{"compound": "polar o-HfO₂ co-doped on the cation sublattice with Al (6.25%) and W (3.12%)", "system": "0 GPa, Hf₂₉Al₂WO₆₄ quasirandom supercell, single configuration", "method": "r2SCAN+rVV10", "mean BEC of Al [e]": 3.44, "mean BEC of Hf [e]": 5.19, "mean BEC of W [e]": 6.67, "mean BEC of O [e]": -2.57}
{"compound": "Si₀.₅Ge₀.₅(100) with OH bonded to each dimer's Si and H bonded to its Ge, alternating from side to side along the dimer row", "system": "band of the antisymmetric Si-C stretch of CH3 bonded to Si (mixed with the rock of CH3 bonded to Si; 2 modes per cell) at the reacting site after the step O-H* + SiMe3(NMe2) → O-SiMe3* + HNMe2, A_cell = 1.2 nm²", "method": "DFT (PBEsol)", "remark": "one random arrangement of the alloy; the product may have lower forms", "average length of the stretching bonds [Å]": 1.869}
{"compound": "β-Ga2O3", "space_group": "C2/m", "system": "Se on O's site, on the O site with 3 Ga neighbours at a mean 1.91 Å, net spin 0 μB at charge +4 and 1 μB at charge +3, in a metastable form at charge +4", "method": "r2SCAN meta-GGA", "remark": "it has rearranged away from the named sites; one charge is never the lowest (negative U); an unsure charge correction; this method missed its lab check", "transition level (4+/3+) above Ev [eV]": 0.47, "transition level (4+/3+) below Ec [eV]": 2.55}
{"compound": "Ta(110) (clean surface)", "system": "F atom (in F4Mo; bonded to Mo, and to Ta of the surface; one of 4 alike) of reacted MoF6 (split into F4Mo (on Ta) and 2 × F (on Ta)), surface coverage 0.81 nm⁻²", "method": "r2SCAN ΔSCF on r2SCAN+rVV10 geometries", "remark": "not checked against measurements; other products may be lower", "BE(F 1s) + Φ(adsorbate-free surface) − BE(F 1s, F bonded to Mo in MoF₆ gas) [eV]": -3.67, "F 1s BE shift, initial-state part (adsorbate-free surface WF added, reference: F bonded to Mo in gas-phase MoF₆) [eV]": -0.93, "electronic relaxation part of the work-function-corrected fluorine 1s XPS shift vs. F attached to Mo in MoF₆ vapour (Φ of the adsorbate-free surface added) [eV]": -2.74}
{"compound": "SiH₂CH₃ adsorbed on Ni-terminated δ-Ni₂Si(100) (axes b < a < c) precovered with 13.4 Si per nm²", "system": "lateral cell area: 1.05 nm²", "method": "r2SCAN+rVV10//rev-vdW-DF2", "remark": "the same calculation in rev-vdW-DF2 missed its lab check on clean surfaces; the surface itself rearranges", "formation energy relative to CH₄(g), SiH₄(g) and H₂(g) [eV]": -1.00, "weakening of adsorption relative to the clean surface (positive if weaker) [eV]": 1.05}
{"compound": "zinc-blende InSb", "system": "Li at an interstitial site (Liᵢ)", "method": "HSE06 hybrid DFT", "remark": "a lower state may be missing; this method missed its lab check", "q_max (stable charge states) [e]": 1, "lowest thermodynamically stable charge state [e]": 0.00}
{"compound": "gaseous SeO2Br2", "system": "name: dibromodioxoselenium", "method": "G0W0@ωB97X-D3(BJ)//ωB97X-D3(BJ)", "IE of occupied level 1, numbered from the top with degenerate levels merged [eV]": 11.7, "IE of occupied level 2, numbered from the top with degenerate levels merged [eV]": 11.7, "IE of occupied level 3, numbered from the top with degenerate levels merged [eV]": 11.7, "IE of occupied level 4, numbered from the top with degenerate levels merged [eV]": 12.1, "IE of occupied level 5, numbered from the top with degenerate levels merged [eV]": 12.4, "IE of occupied level 6, numbered from the top with degenerate levels merged [eV]": 12.8}
{"compound": "Hf at the Cu(111)/TiN(111) coincidence interface with Ti-terminated TiN", "system": "one impurity atom per 0.66 nm², near-coincidence match of 4:3 surface cells, in-plane rotation 30°, misfit accommodated by straining TiN -2.4% and -2.4%", "method": "DFT (PBEsol)", "remark": "not checked against measurements; an idealized interface, with no sites tried inside the TiN", "E_seg,min (from a bulk Cu substitutional site, negative if bound) [eV]": -0.01}
{"compound": "clean MgO(100)", "system": "surface Mg atom (bonded to 5 O, and to Cl of the adsorbate; 0.1 Å above the adsorbate-free surface's top heavy atom) beside the adsorbed product of the step TiCl4 → TiCl3* + Cl*, surface coverage 0.71 nm⁻²", "method": "r2SCAN ΔSCF on r2SCAN+rVV10 geometries", "remark": "its lab check passed, but had no case like this; its calibration, in a metal, may not carry over; the product may have lower forms", "BE(Mg 2p3/2) relative to E_vac of the surface prior to adsorption (single-line experimental calibration) [eV]": 53.94}
{"compound": "Al(CH₃)/IrAl(110) adsorption system (Al/Ir-terminated, 9.8 Al/nm² preadsorbed)", "system": "lateral cell area: 1.02 nm²", "method": "r2SCAN+rVV10//rev-vdW-DF2", "remark": "the same calculation in rev-vdW-DF2 missed its lab check on clean surfaces; an adsorbed state may be short-lived; the search may have missed a lower arrangement of the layer", "formation energy relative to Al(s), CH₄(g) and H₂(g) [eV]": -0.46, "weakening of adsorption relative to the clean surface (positive if weaker) [eV]": 0.96}
{"compound": "gaseous PdO", "system": "name: palladium monoxide", "method": "binary-encounter-Bethe (BEB) theory on G0W0 levels//ωB97X-D3(BJ)", "remark": "not checked against measurements", "electron collisional ionisation rate coefficient in a Maxwellian plasma with kT_e = 2 eV [m³/s]": 3.5e-16, "electron collisional ionisation rate coefficient in a Maxwellian plasma with kT_e = 3 eV [m³/s]": 2.5e-15, "electron collisional ionisation rate coefficient in a Maxwellian plasma with kT_e = 5 eV [m³/s]": 1.4e-14, "electron collisional ionisation rate coefficient in a Maxwellian plasma with kT_e = 10 eV [m³/s]": 6.5e-14}
{"compound": "OH-terminated m-ZrO₂(-111) (4.5 bridging OH nm⁻²)", "system": "C atom (bonded to O and Co; one of 6 alike) of intact adsorbed dicobalt hexacarbonyl tert-butylacetylene, surface coverage 0.75 nm⁻²", "method": "r2SCAN ΔSCF on r2SCAN+rVV10 geometries", "remark": "not checked against measurements; at best metastable, as a reacted form is lower", "initial-state part of the C 1s shift (relative to C bonded to O and Co in gaseous CCTBA, a mean over 6 such atoms) [eV]": 0.28}
{"compound": "amorphous InZnO_x (In/Zn = 1/3)", "system": "Zn atom (neighbours O at 1.99, 2.00 and 2.02 Å; H at 1.55 Å; nearest metal Zn at 2.93 Å; 1.55 Å from the defect) at interstitial H (charge -1; as H on metal; nearest metals Zn at 1.5 Å, Zn at 1.8 Å, Zn at 2.1 Å, Zn at 2.7 Å and Zn at 3.1 Å)", "method": "r2SCAN meta-GGA", "remark": "not checked against measurements; a learned potential made the glass; usually not the lowest form at this charge; without the cell's charged background, about 0.2 eV higher per unit of positive charge; with the core hole its sign may differ", "initial-state chemical shift of the Zn 1s binding energy from its mean in the defect-free film [eV]": 0.34, "initial-state Zn 1s core-level binding energy shift relative to the same atom in the defect-free structure [eV]": 0.11}
{"compound": "clean GaN(10-10)", "system": "C atom (bonded to H, O and 2 C) of intact adsorbed AlMe2(OiPr), surface coverage 1.01 nm⁻²", "method": "r2SCAN ΔSCF on r2SCAN+rVV10 geometries", "remark": "its lab check passed, but had no case like this; at best metastable, as a reacted form is lower", "BE(C 1s) relative to E_vac of the surface prior to adsorption (single-line experimental calibration) [eV]": 291.36}
{"compound": "InGaZnO₄ (amorphous, quench rate = 270 K/ps)", "system": "O atom (of a hydroxyl; neighbours Ga at 2.06 Å (which has 5 O), Zn at 2.14 Å (5 O), In at 2.17 Å (6 O); H at 0.964 Å; 0.96 Å from the defect) at interstitial H (charge +1; as a hydroxyl; nearest metals Ga at 2.3 Å, In at 2.5 Å, Ga at 2.5 Å, Zn at 2.6 Å and Ga at 2.7 Å)", "method": "r2SCAN with half a core hole", "remark": "such values missed their lab check; a learned potential made the glass", "O K-edge absorption onset shift relative to the same atom without the defect [eV]": 2.34, "O K-edge NEXAFS centroid shift referenced to the same atom without the defect [eV]": 1.63}
{"compound": "ZrC", "space_group": "No. 225", "system": "Cr incorporated on the Zr sublattice (Cr_Zr), chemical potentials bounded by the elemental phases or spontaneous vacancy formation, competing compounds not considered", "method": "PBEsol on r2SCAN geometries", "remark": "not checked against measurements", "Cr impurity formation energy in the Zr-rich limit, referenced to bulk Cr [eV]": 2.70, "Cr impurity formation energy in the C-rich limit, referenced to bulk Cr [eV]": 1.74}
{"compound": "bilayer of GaSe-type GaInTe2 (Te-Ga-In-Te from the bottom) on GaSe-type GaInTe2 (Te-In-Ga-Te from the bottom) with its upper layer shifted 1/6 of the cell's long diagonal from AbbA AbbA stacking", "system": "sites lettered from the bottom, anions in capitals, AbbA BccB is at 1/3", "method": "r2SCAN+rVV10", "remark": "not checked against measurements", "relative stacking energy (AbbA BccB set to zero) [meV per unit cell]": 60.58, "distance from the top atomic plane of the lower layer to the bottom atomic plane of the upper layer [Å]": 3.979, "dipole potential step (upper vacuum relative to lower vacuum) [mV]": -8.2}
{"compound": "ferroelectric orthorhombic HfO₂", "system": "Si incorporated on the Hf sublattice (Si_Hf), overall spin moment 0 μB when the defect charge is 0, 1 μB when it is -1, metastable arrangement when it is 0", "method": "HISS", "remark": "from an extrapolated curve; such values missed their lab check", "Franck–Condon energy EFC in final charge state -1, from the ground-state geometry of initial charge state 0 [eV]": 2.22, "Huang–Rhys factor S for relaxation in charge state -1 from the geometry of charge state 0": 75}
{"compound": "reaction Rh(C2H4)2(acac)* → Rh(C2H4)2* + acac* on Rh(211) precovered with 7.9 O per nm²", "system": "1.78 nm² cell, acac: acetylacetonate", "method": "r2SCAN+rVV10//rev-vdW-DF2", "remark": "the same calculation in rev-vdW-DF2 missed its lab check on clean surfaces' barriers; the barrier may be too high, as the path starts above the reactants' lowest state; the saddle has no imaginary mode on a rigid slab; the layer rearranges into a higher form than its reference, and a lower one may exist; DFT didn't follow the whole path; the slab's lower magnetic state isn't used; it binds differently on the clean surface", "change in transition-state energy from the clean surface, with both energies relative to the gas [eV]": 2.18}
{"compound": "As in the Si dangling-bond site backed by two Si and one O, near the interface between Al₂O₃ and Si(001)", "system": "0.6 Å deep in Si, interface 2, bottom Si(001)/Al₂O₃ interface", "method": "HSE06 hybrid DFT", "remark": "one site in one model; shallow levels aren't counted", "ground-state charge state in the p-type limit (EF at the Si VBM) [e]": -1, "q at EF = E_CBM of Si [e]": -2}
{"compound": "(001)-oriented polar orthorhombic ZrO₂ (space group Pca2_1) between short-circuited titanium-terminated TiN(111) electrodes", "system": "8 cation planes thick, rock-salt TiN strained to fit the film, abrupt single-domain model, polarization counted from cubic fluorite, with 1/2 O removed for each outermost cation at its top interface, polarized toward the top interface", "method": "r2SCAN+rVV10", "remark": "not checked against measurements; a band edge is near the Fermi level in r2SCAN+rVV10, so carriers may spill into the film", "zero-field out-of-plane polarisation of the structure at the film centre, referenced to the cubic fluorite phase [μC/cm²]": 46.0, "electric flux density D at mid-thickness of the film [μC/cm²]": 44.3}
{"compound": "AlH(CH₃)Cl adsorbed on the Al/Cu-terminated (101) surface of θ-CuAl₂", "method": "rev-vdW-DF2", "remark": "this method missed its lab check on binding energies", "harmonic-oscillator adsorption free energy at 10 Pa, 200 °C [eV]": -0.12, "harmonic-oscillator adsorption free energy at 10 Pa, 300 °C [eV]": 0.14, "harmonic-oscillator adsorption free energy at 10 Pa, 400 °C [eV]": 0.41}
{"compound": "amorphous 3:1:1 indium-gallium-zinc oxide", "system": "O atom (bonded to 4 In; 2.59 Å from the defect) at an O vacancy holding two H (charge 0; as two H on metals; the missing O was bonded to 3 In and 1 Zn; nearest metals In at 2.1 Å, In at 2.1 Å, Zn at 2.3 Å, In at 2.5 Å and Zn at 2.9 Å)", "method": "HSE06 on r2SCAN geometries", "remark": "such values missed their lab check; a learned potential made the glass", "NQCC C_Q for ¹⁷O [MHz]": 2.21}
{"compound": "cubic InP", "space_group": "No. 216", "system": "Ga incorporated on the P sublattice (Ga_P), charge -1, spin 1/2, about C1 symmetry, nucleus: In with 1 Ga at 2.53 Å and 3 P at 2.57 to 2.61 Å, 2.53 Å from the atom with the most spin", "method": "PBEsol on HSE06 geometries", "remark": "the isotropic part lacks core polarization", "Fermi contact hyperfine parameter a of ¹¹⁵In [MHz]": 60.9, "anisotropic ¹¹⁵In hyperfine interaction constant b (A∥ = a + 2b) [MHz]": 11.4}
{"compound": "HfSiO₄", "space_group": "No. 141", "system": "Cu incorporated on the Hf sublattice (Cu_Hf), net magnetization 1 μB (q = -2), 0 μB (q = -3)", "method": "DD-r2SCAN", "remark": "such values missed their lab check", "Eem for electron capture at q = -2 (vertical, if radiative) [eV]": 1.21, "vertical excitation energy from the defect level to the CBM, initial charge state -3 [eV]": 3.34, "classical (Franck-Condon) emission energy for radiative hole capture at charge -3 [eV]": 5.24, "E_abs for hole photoemission to the valence band from q = -2 (vertical) [eV]": 7.38}
{"compound": "2×1-reconstructed Ge(001), otherwise H-terminated", "system": "reaction SiH3* + H* → SiH2* + H2(g) (elimination from an adsorbed fragment; the group's H leaves with the other site's H) at neighbouring atoms of two dimers in one row (Ge-SiH3 and Ge-H), lateral cell area of 2.56 nm²", "method": "RPBE//r2SCAN+rVV10", "remark": "not checked against measurements", "reaction energy to the separated products [eV]": 0.81, "ΔE(ads. products), pre-desorption reaction energy [eV]": 0.85, "E_des of the gaseous product [eV]": -0.04}
{"compound": "α-SnO", "space_group": "No. 129", "system": "vacancy–N defect pair (V_O–N_O), charge -1, C1 but nearly C2 symmetry, local vibrational mode: the only one", "method": "HSE06 at r2SCAN's lattice", "remark": "its lab check passed, but had no case like this; may lie within the host's longitudinal optical band", "harmonic frequency ω [1/cm]": 564}
{"compound": "wet-etch step in which aqueous OH⁻ breaks the Ge-H bond of SiGe (modeled as the cluster Ge(GeH₃)(SiH₃)₂-H)", "system": "direct mechanism with no adduct intermediate, 3 additional explicit waters, etchant concentration 1 mol/L", "method": "ωB97M-V/SMD//B3LYP-D4", "remark": "this method missed its lab check; ωB97M-V's barriers for Ge and SiGe are far above those from measured etch rates", "gas-phase ΔEel part of the activation Gibbs energy at 25 °C [kJ/mol]": 53.0, "continuum solvation contribution to the Gibbs energy of activation at 25 °C [kJ/mol]": 31.9, "zero-point energy contribution to the Gibbs free energy of activation at 25 °C [kJ/mol]": -4.5, "thermal enthalpy part of the Gibbs energy barrier at 25 °C [kJ/mol]": 1.1, "ΔG‡ − ΔH‡ at 25 °C (entropic term, −TΔS‡) [kJ/mol]": 52.6}
{"compound": "cubic AlAs", "system": "O–Be defect pair (O_As–Be_Al), charge 0, C3v symmetry, local vibrational mode: the 6th highest of 7, in a phonon gap", "method": "r2SCAN meta-GGA", "remark": "its lab check passed, but had no case like this", "ν_harm(¹⁸O) − ν_harm(¹⁶O) for isotopic substitution of the defect O [1/cm]": -8.8}
{"compound": "Pt atom inserted into amorphous Cu₅₀Zr₅₀", "system": "geometry-optimized from the largest cavities, site average", "method": "RPBE on r2SCAN geometries", "remark": "not checked against measurements; a learned potential made the glass", "heat of solution relative to bulk Pt [eV]": -1.73}
{"compound": "the reaction Al(CH3CH(CH2)CH3)3Br* + TaBr4* → Al(CH3CH(CH2)CH3)2Br* + Ta(CH3CH(CH2)CH3)Br4* on Al-terminated Al3Ta(110)", "method": "optB88-vdW//rev-vdW-DF2", "remark": "the same calculation in rev-vdW-DF2 missed its lab check; a much lower path may exist", "activation energy relative to the separately adsorbed reactants [eV]": 1.72}
{"compound": "0.5 ML O(3-fold hollow)/Mo(110)-(2×1)", "system": "Mo atom (in ClMoO2; bonded to 2 O and Cl, and to O and Mo of the surface) of the adsorbed product of the step MoO2Cl2 → MoO2Cl* + Cl*, surface coverage 0.89 nm⁻²", "method": "r2SCAN ΔSCF on r2SCAN+rVV10 geometries", "remark": "its lab check passed, but had no case like this; the product may have lower forms; less sure for a transition metal in a compound", "Mo 3d5/2 BE (vs. EF, one-point calibration to experiment) [eV]": 229.53, "ΔEB(Mo 3d5/2) relative to the substrate line [eV]": 1.63, "Mo 3d5/2 XPS shift due to initial-state effects, measured from the substrate's own peak [eV]": 1.89, "final-state contribution to the Mo 3d5/2 core-level shift relative to the substrate peak [eV]": -0.26}